First-principles data

a-Si$_{3}$N$_{4}$ surface bearing 4.3 NH$_{2}$ groups and 4.3 NH groups per nm², tetrakis(dimethylamido)molybdenum adsorbed on a full inhibitor layer of acetic acid (bound by AcOH + NH2* → C2H3O2* + NH3; 4.3 per nm²), 1.16 nm² supercell, gas pressure 10 Pa
functional: transition-state theory on rev-vdW-DF2//r2SCAN+rVV10
remark: not checked against measurements; one patch of a glass that a learned potential made; the slab has a lower form; with estimated vibrations
log10 of the equilibrium site occupancy (fraction of sites) by the intact molecule at 250 °C, neglecting reactions: -9.8

reaction TiCp(NH)Cl3* → TiCp(NH)Cl2* + Cl* on N/Ti-terminated TiN(100)
functional: optB88-vdW//rev-vdW-DF2
remark: this method puts whole depositions too far uphill
Δ$_{r}$E for separately adsorbed species: 0.13 eV

a-HfO$_{2}$ slab with 6.7 surface OH per nm², dimethylbis(methylcyclopentadienyl)hafnium adsorbed on a full inhibitor layer of bis(dimethylamino)dimethylsilane (bound by SiMe2(NMe2)2 + H* → SiC4H12N* + C2H7N; 1.7 per nm²), 1.19 nm² supercell
functional: optB88-vdW//r2SCAN+rVV10
remark: not checked against measurements; crowded by its periodic images; one patch of a glass that a learned potential made
energy of molecular adsorption, with negative values meaning bound: -0.94 eV

adlayer of PhMe on Mo(110), surface cell area 1.12 nm²
functional: r2SCAN+rVV10//rev-vdW-DF2
remark: not checked against measurements; a forced packing, past saturation
average adsorption energy per adsorbate at a coverage of 3.6 nm⁻² (negative if bound): -1.49 eV

solid In(C7H11N2)(Me)2 (C7H11N2 has SMILES CN(C)Cc1ccc[n-]1), molecular solid, P21/c, 4 f.u. per primitive cell, assumed isostructural with the aluminum analogue
functional: rev-vdW-DF2
remark: this method missed its lab check on differences between like compounds; the real compound may be bridged, and far less volatile; this functional's sublimation energies depend on the pseudopotentials
static energy of sublimation ΔE$_{sub}$, phonons and molecular vibrations excluded: 99.5 kJ mol⁻¹
enthalpy of sublimation at 298 K, estimated as the static sublimation energy minus 2RT: 94.6 kJ mol⁻¹
negative of the intermolecular lattice energy: 102.9 kJ mol⁻¹
molecular relaxation energy (gas-phase minimum minus isolated molecule at its crystal geometry): -3.3 kJ mol⁻¹

alpha-alumina, P$_{\mathrm{i}}$ diffusion, path: the lowest for long-range travel, charge -1
functional: DFT (r2SCAN)
remark: not checked against measurements
migration barrier: 1.24 eV

adsorbate-free TiN(100) paired with non-crystalline Al$_{2}$O$_{3}$ bearing 7.2 OH per square nanometre, initial uptake of bis(ethylbenzene)molybdenum after the inhibitor butanal (100 Pa; a full layer wherever it stays), P$_{prec}$ = 10 Pa
functional: transition-state theory on optB88-vdW//r2SCAN+rVV10 (no better than guessing on published processes)
remark: r2SCAN+rVV10 missed its lab check on sticking probabilities; first steps on ideal surfaces, not a film's selectivity; one patch of a glass that a learned potential made; the limits are for a further step that takes 1 s or no time; the slab has a lower form; this approach missed its lab check on selectivity; uptake on Al2O3 is rough; uptake on TiN(100) is rough
lower bound on log₁₀(r_TiN(100)/r_Al$_{2}$O$_{3}$) at 150 °C: -51.1
lower bound on log₁₀(r_TiN(100)/r_Al$_{2}$O$_{3}$) at 250 °C: -35.9
lower bound on log₁₀(r_TiN(100)/r_Al$_{2}$O$_{3}$) at 350 °C: -30.0
upper limit of the common logarithm of the ratio of the uptake rate on the (100) surface of TiN to that on Al$_{2}$O$_{3}$ at 150 °C: -44.1
upper limit of the common logarithm of the ratio of the uptake rate on the (100) surface of TiN to that on Al$_{2}$O$_{3}$ at 250 °C: -33.1
upper limit of the common logarithm of the ratio of the uptake rate on the (100) surface of TiN to that on Al$_{2}$O$_{3}$ at 350 °C: -25.4

Si(100)-(2×1), with one OH and one H on each dimer, and every OH on the same side of the row, Si atom (in SiH3; bonded to 3 H, and to Si of the surface) of reacted Si2H6 (split into SiH3 (on Si) and H4OSi (with OH from the slab, with no bond to the surface)), coverage 0.85 per nm²
functional: HSE06 ΔSCF on r2SCAN+rVV10 geometries
remark: not checked against measurements; other products may be lower
Si 2p3/2 CLS vs. the Si site with 3 H and one Si as bonded neighbors in gas-phase Si$_{2}$H$_{6}$: -1.95 eV